Formula & System & Method & Remark & Result \\
\hline
aqueous cleavage of the Si-N bond of Si(NH2)3-NH2 (a cluster model of silicon nitride) by water (helped by acetic acid) & associative attack at 1 molar etchant, with 3 more water molecules included explicitly & ωB97M-V/C-PCM//B3LYP-D4 & this method missed its lab check & free energy of the adduct INT4 relative to the isolated reactants at 25 °C -46.3 kJ mol⁻¹; Gibbs free energy at 25 °C of adduct intermediate Int5 referenced to the infinitely separated reactants -46.6 kJ mol⁻¹; ΔG$_{TS4}$ relative to the sum of the isolated reactants (Si-N scission, T = 25 °C) -15.3 kJ mol⁻¹; ΔG of the product complex vs. separated reactants (25 °C) -88.6 kJ mol⁻¹ \\
the aqueous cleavage of the Si-N bond of Si(NH2)2(OH)-NHSiH3 (a cluster model of silicon nitride) by HF with HCl & 3 further explicit waters, etchant at 1 mol/L, its parts already together, associative path & ωB97M-V/C-PCM//B3LYP-D4 & this method missed its lab check & free energy of the adduct INT4 relative to the isolated reactants at 25 °C -136.3 kJ mol⁻¹; Gibbs free energy of the fifth transition state (Si–N bond cleavage) relative to the separated reactants at 25 °C -115.1 kJ mol⁻¹; ΔG of the product complex vs. separated reactants (25 °C) -150.0 kJ mol⁻¹ \\
aqueous-phase Si–N bond cleavage by H2O, aided by F⁻, in the SiN_x model cluster SiF$_3$-N(SiH$_3$)$_2$ & associative attack at 1 molar etchant, with 3 more water molecules included explicitly & LC-ωPBE-D3(BJ)/SMD//B3LYP-D4 & this method missed its lab check & free energy of the adduct INT4 relative to the isolated reactants at 25 °C -19.3 kJ mol⁻¹; Gibbs free energy at 25 °C of adduct intermediate Int5 referenced to the infinitely separated reactants 14.8 kJ mol⁻¹; ΔG of the product complex vs. separated reactants (25 °C) -29.2 kJ mol⁻¹ \\
Si nitride Si-N scission by H$_2$SO$_4$ (SiF$_3$-N(SiH$_3$)$_2$ cluster, aqueous phase) & associative route in 1 M pre-associated etchant with 3 extra explicit solvent waters & r2SCAN-D4/SMD//B3LYP-D4 & this method missed its lab check & free energy of the adduct INT4 relative to the isolated reactants at 25 °C 23.9 kJ mol⁻¹; Gibbs free energy of the fifth transition state (Si–N bond cleavage) relative to the separated reactants at 25 °C 32.1 kJ mol⁻¹; ΔG of the product complex vs. separated reactants (25 °C) -9.1 kJ mol⁻¹ \\
the aqueous cleavage of the Si-N bond of Si(NH2)3-N(SiH3)2 (a cluster model of silicon nitride) by HF with acetic acid & 3 further explicit waters, etchant at 1 mol/L, its parts already together, associative path & r2SCAN-D4/SMD//B3LYP-D4 & this method missed its lab check & free energy of the adduct INT4 relative to the isolated reactants at 25 °C -70.0 kJ mol⁻¹; relative Gibbs energy of TS5 (H transfer, 25 °C, separated reactants = 0) -55.1 kJ mol⁻¹; Gibbs free energy at 25 °C of adduct intermediate Int5 referenced to the infinitely separated reactants -60.0 kJ mol⁻¹; relative free energy of TS6 (Si-N scission, 25 °C, isolated reactants = 0) -41.3 kJ mol⁻¹; ΔG of the product complex vs. separated reactants (25 °C) -120.1 kJ mol⁻¹ \\
aqueous Si–N bond cleavage in Si(NH$_2$)$_2$(OH)-NHSiH$_3$ (Si3N4 cluster model) by H2O with the assistance of NH$_3$ & associative attack at 1 molar etchant, with 3 more water molecules included explicitly & ωB97M-V/C-PCM//B3LYP-D4 & this method missed its lab check & free energy of the adduct INT4 relative to the isolated reactants at 25 °C 27.2 kJ mol⁻¹; Gibbs free energy of the fifth transition state (Si–N bond cleavage) relative to the separated reactants at 25 °C 32.4 kJ mol⁻¹; ΔG of the product complex vs. separated reactants (25 °C) -17.6 kJ mol⁻¹ \\
H$_2$PO$_4$⁻-mediated Si–O bond scission in the SiO$_2$ model cluster SiF$_3$-OSiH$_3$ in water & associative attack at 1 molar etchant, with 3 more water molecules included explicitly & ωB97M-V/C-PCM//B3LYP-D4 & this method missed its lab check & free energy of the adduct INT4 relative to the isolated reactants at 25 °C -11.1 kJ mol⁻¹; Gibbs free energy of the fifth transition state (Si–O bond cleavage) relative to the separated reactants at 25 °C 2.6 kJ mol⁻¹; ΔG of the product complex vs. separated reactants (25 °C) -6.6 kJ mol⁻¹ \\
aqueous Si–N bond cleavage in Si(NH$_2$)$_2$F-NHSiH$_3$ (Si3N4 cluster model) by H2O with the assistance of NH$_3$ & associative attack at 1 molar etchant, with 3 more water molecules included explicitly & ωB97M-V/C-PCM//B3LYP-D4 & this method missed its lab check & free energy of the adduct INT4 relative to the isolated reactants at 25 °C 26.9 kJ mol⁻¹; Gibbs free energy of the fifth transition state (Si–N bond cleavage) relative to the separated reactants at 25 °C 40.1 kJ mol⁻¹; ΔG of the product complex vs. separated reactants (25 °C) -37.5 kJ mol⁻¹ \\